gas-phase protolysis Pt(CH3O)(MeCp)(CH3)2 + CH3OH → Pt(CH3O)2(MeCp)(CH3) + CH4 by r2SCAN-D4//ωB97X-D3(BJ) (remark: the same calculation in ωB97M-V missed its lab check on transition metals' reaction enthalpies) => reaction enthalpy at 298 K 10.1 kJ/mol
bimolecular gas-phase exchange AlH(CH3)2 + SnCl4 → AlH(CH3)Cl + Sn(CH3)Cl3 by PBE0-D3(BJ)//ωB97X-D3(BJ) (remark: not checked against measurements) => reaction enthalpy at 298 K -100.6 kJ/mol
gas-phase reaction Ru(C2H5)Cp(CO)2 + Si(NH2)4 → Ru(C2H5)(NH2)(CO)2 + Si(NH2)3(cyclo[CHCHCHCHCH]), second reactant: a molecular model of an amino group; surface modeled: silicon nitride by PBE0-D3(BJ)//ωB97X-D3(BJ) (remark: not checked against measurements) => reaction enthalpy at 298 K 240.4 kJ/mol
the gas-phase oxidative addition Pt(CH3)2(cod) + PH3 → PtH(CH3)2(PH2)(cod), cod: 1,5-cyclooctadiene by PBE0-D3(BJ)//ωB97X-D3(BJ) (remark: the same calculation in ωB97M-V missed its lab check on transition metals' reaction enthalpies; a species has a lower, rearranged form; the path may end in a higher isomer of the product) => reaction enthalpy at 298 K 38.0 kJ/mol
the gas-phase protolysis Ru(Me-amd)2(CO)2 + N2H4 → Ru(Me-amd)(NH2NH)(CO)2 + HMe-amd, HMe-amd: N,N'-dimethylacetamidine, Me-amd: N,N'-dimethylacetamidinate by PW6B95-D3(BJ)//ωB97X-D3(BJ) (remark: the same calculation in ωB97M-V missed its lab check on transition metals' reaction enthalpies) => reaction enthalpy at 298 K 53.0 kJ/mol
gas-phase ligand exchange RhCl3 + Si(CH3)3(N(CH3)2) → Rh(N(CH3)2)Cl2 + SiCl(CH3)3 by ωB97M-V//ωB97X-D3(BJ) (remark: not checked against measurements; a ground state's spin is unsure) => reaction enthalpy at 298 K -100.7 kJ/mol, Gibbs energy of reaction at 100 °C and 1 bar -105.9 kJ/mol, Gibbs energy of reaction at 200 °C and 1 bar -107.3 kJ/mol, Gibbs energy of reaction at 300 °C and 1 bar -108.7 kJ/mol, Gibbs energy of reaction at 400 °C and 1 bar -110.2 kJ/mol
homogeneous gas-phase protolytic reaction between GeH4 and PH3 producing GeH3PH2 and H2 by PBE0-D3(BJ)//ωB97X-D3(BJ) => reaction enthalpy at 298 K -11.4 kJ/mol
gas-phase ligand exchange Cu(acac)2 + SiH(CH3)3 → CuH(acac) + Si(CH3)3(OC(CH3)(CHC(CH3)(O))), acac: acetylacetonate by PW6B95-D3(BJ)//ωB97X-D3(BJ) (remark: not checked against measurements) => reaction enthalpy at 298 K 99.2 kJ/mol
gas-phase reaction WO2Cl2 + HN(CH3)2 → WO2(N(CH3)2)Cl + HCl by ωB97M-V//ωB97X-D3(BJ) (remark: this method missed its lab check on transition metals' reaction enthalpies) => reaction enthalpy at 298 K 7.0 kJ/mol, Gibbs energy of reaction at 100 °C and 1 bar 14.5 kJ/mol, Gibbs energy of reaction at 200 °C and 1 bar 16.7 kJ/mol, Gibbs energy of reaction at 300 °C and 1 bar 18.7 kJ/mol, Gibbs energy of reaction at 400 °C and 1 bar 20.7 kJ/mol
homogeneous gas-phase protolytic reaction between GeCl4 and HBr producing GeBrCl3 and HCl by CCSD(T)//ωB97X-D3(BJ) => reaction enthalpy at 298 K -7.0 kJ/mol
gas-phase ligand metathesis of bis(cyclopentadienyl)dihydridotungsten with SiCl4 giving chlorobis(cyclopentadienyl)hydridotungsten and SiHCl3 by ωB97M-V//ωB97X-D3(BJ) (remark: not checked against measurements) => reaction enthalpy at 298 K 22.1 kJ/mol, Gibbs energy of reaction at 100 °C and 1 bar 16.1 kJ/mol, Gibbs energy of reaction at 200 °C and 1 bar 14.6 kJ/mol, Gibbs energy of reaction at 300 °C and 1 bar 13.2 kJ/mol, Gibbs energy of reaction at 400 °C and 1 bar 11.9 kJ/mol
gas-phase reaction of RhCl(CO)2 with HBr giving the oxidative-addition product RhHBrCl(CO)2 by r2SCAN-D4//ωB97X-D3(BJ) (remark: the same calculation in ωB97M-V missed its lab check on transition metals' reaction enthalpies) => reaction enthalpy at 298 K -53.8 kJ/mol
homogeneous gas-phase protolytic reaction between SiH2F2 and H2 producing SiH3F and HF by CCSD(T)//ωB97X-D3(BJ) => reaction enthalpy at 298 K 140.5 kJ/mol
the gas-phase ligand exchange Ni(acac)2 + AlH(CH3)2 → NiH(acac) + Al(acac)(CH3)2, acac: acetylacetonate by PBE0-D3(BJ)//ωB97X-D3(BJ) (remark: not checked against measurements; a ground state's spin is unsure) => reaction enthalpy at 298 K -86.9 kJ/mol
isolated-molecule (gas-phase) reaction Zr(N(CH3)2)4 + N2H4 → Zr(N(CH3)2)3(NH2NH) + HN(CH3)2 by PW6B95-D3(BJ)//ωB97X-D3(BJ) (remark: the same calculation in ωB97M-V missed its lab check on transition metals' reaction enthalpies) => reaction enthalpy at 298 K -27.3 kJ/mol
bimolecular gas-phase exchange HfH3F + AlH3 → HfH4 + AlH2F by r2SCAN-D4//ωB97X-D3(BJ) (remark: not checked against measurements) => reaction enthalpy at 298 K 69.8 kJ/mol
the gas-phase silylation Ti(N(CH3)2)2Cl2 + Si2H6 → Ti(N(CH3)2)2(SiH3)Cl + SiH3Cl by r2SCAN-D4//ωB97X-D3(BJ) (remark: not checked against measurements) => reaction enthalpy at 298 K 100.0 kJ/mol
bimolecular gas-phase exchange In(C2H5)2F + Zn(C2H5)2 → In(C2H5)3 + Zn(C2H5)F by CCSD(T)//ωB97X-D3(BJ) (remark: not checked against measurements) => reaction enthalpy at 298 K 9.7 kJ/mol
reaction of SnCl2 with SiHCl3 to form Sn(SiCl3)Cl and HCl in the gas phase by r2SCAN-D4//ωB97X-D3(BJ) (remark: not checked against measurements) => reaction enthalpy at 298 K 130.1 kJ/mol
homogeneous gas-phase protolytic reaction between MoF5I and HI producing MoF4I2 and HF by ωB97M-V//ωB97X-D3(BJ) (remark: this method missed its lab check on transition metals' reaction enthalpies) => reaction enthalpy at 298 K 29.8 kJ/mol, Gibbs energy of reaction at 100 °C and 1 bar 33.5 kJ/mol, Gibbs energy of reaction at 200 °C and 1 bar 34.8 kJ/mol, Gibbs energy of reaction at 300 °C and 1 bar 36.2 kJ/mol, Gibbs energy of reaction at 400 °C and 1 bar 37.6 kJ/mol
gas-phase ligand exchange via proton transfer NbI5 + HN(CH3)2 → Nb(N(CH3)2)I4 + HI by PW6B95-D3(BJ)//ωB97X-D3(BJ) (remark: the same calculation in ωB97M-V missed its lab check on transition metals' reaction enthalpies) => reaction enthalpy at 298 K -3.6 kJ/mol
bimolecular gas-phase insertion step SiHCl + SiHCl3 → SiHCl2SiHCl2 by CCSD(T)//ωB97X-D3(BJ) => reaction enthalpy at 298 K -178.2 kJ/mol
the gas-phase protolysis SiCl(NH2)3 + NH3 → Si(NH2)4 + HCl by PW6B95-D3(BJ)//ωB97X-D3(BJ) => reaction enthalpy at 298 K 43.7 kJ/mol
abstraction Ru(CH2CHCHCH2)(PhEt)(g) + Br(g) → Ru(cyclo[C(CH2CH2)CHCHCHCHCH])(CH2CHCHCH2)(g) + HBr(g), PhEt: ethylbenzene by PBE0-D3(BJ)//ωB97X-D3(BJ) (remark: the same calculation in ωB97M-V missed its lab check on transition metals' reaction enthalpies) => reaction enthalpy at 298 K 50.5 kJ/mol
bimolecular gas-phase exchange Hf(C2H5)Cl3 + Zn(C2H5)2 → Hf(C2H5)2Cl2 + Zn(C2H5)Cl by PW6B95-D3(BJ)//ωB97X-D3(BJ) (remark: not checked against measurements) => reaction enthalpy at 298 K 34.0 kJ/mol
the gas-phase ligand exchange Sn(CH3)3Cl + Al(CH3)3 → Sn(CH3)4 + Al(CH3)2Cl by ωB97M-V//ωB97X-D3(BJ) (remark: not checked against measurements) => reaction enthalpy at 298 K -43.8 kJ/mol, Gibbs energy of reaction at 100 °C and 1 bar -41.3 kJ/mol, Gibbs energy of reaction at 200 °C and 1 bar -41.0 kJ/mol, Gibbs energy of reaction at 300 °C and 1 bar -40.6 kJ/mol, Gibbs energy of reaction at 400 °C and 1 bar -40.3 kJ/mol
gas-phase protolysis Nb((CH3)3CN)(N(CH3)2)3 + CH3CH(CH3)OH → Nb(CH3CH(CH3)O)((CH3)3CN)(N(CH3)2)2 + HN(CH3)2 by PBE0-D3(BJ)//ωB97X-D3(BJ) (remark: the same calculation in ωB97M-V missed its lab check on transition metals' reaction enthalpies) => reaction enthalpy at 298 K -61.9 kJ/mol
gas-phase protolysis Pt(CH3)(cod)F + HF → Pt(cod)F2 + CH4, cod: 1,5-cyclooctadiene by PW6B95-D3(BJ)//ωB97X-D3(BJ) (remark: the same calculation in ωB97M-V missed its lab check on transition metals' reaction enthalpies) => reaction enthalpy at 298 K -29.0 kJ/mol
homogeneous gas-phase protolytic reaction between RuF5 and HCl producing RuClF4 and HF by PW6B95-D3(BJ)//ωB97X-D3(BJ) (remark: the same calculation in ωB97M-V missed its lab check on transition metals' reaction enthalpies) => reaction enthalpy at 298 K -66.2 kJ/mol
bimolecular gas-phase exchange TiH3Cl + SiH4 → TiH4 + SiH3Cl by ωB97M-V//ωB97X-D3(BJ) (remark: not checked against measurements) => reaction enthalpy at 298 K 122.8 kJ/mol, Gibbs energy of reaction at 100 °C and 1 bar 123.3 kJ/mol, Gibbs energy of reaction at 200 °C and 1 bar 123.4 kJ/mol, Gibbs energy of reaction at 300 °C and 1 bar 123.4 kJ/mol, Gibbs energy of reaction at 400 °C and 1 bar 123.5 kJ/mol
gas-phase abstraction reaction of IrH(PF3)4 with NH2 to give Ir(PF3)4 and NH3 by ωB97M-V//ωB97X-D3(BJ) (remark: this method missed its lab check on transition metals' reaction enthalpies; strong spin-orbit coupling is left out) => reaction enthalpy at 298 K -95.5 kJ/mol, Gibbs energy of reaction at 100 °C and 1 bar -96.8 kJ/mol, Gibbs energy of reaction at 200 °C and 1 bar -96.9 kJ/mol, Gibbs energy of reaction at 300 °C and 1 bar -96.9 kJ/mol, Gibbs energy of reaction at 400 °C and 1 bar -96.7 kJ/mol
homogeneous gas-phase protolytic reaction between PtF6 and CH3SH producing Pt(CH3S)F5 and HF by ωB97M-V//ωB97X-D3(BJ) (remark: this method missed its lab check on transition metals' reaction enthalpies; a species has a lower, rearranged form; strong spin-orbit coupling is left out; a species is a high-lying triplet, not what would really form) => reaction enthalpy at 298 K -278.5 kJ/mol, Gibbs energy of reaction at 100 °C and 1 bar -279.1 kJ/mol, Gibbs energy of reaction at 200 °C and 1 bar -279.2 kJ/mol, Gibbs energy of reaction at 300 °C and 1 bar -279.4 kJ/mol, Gibbs energy of reaction at 400 °C and 1 bar -279.7 kJ/mol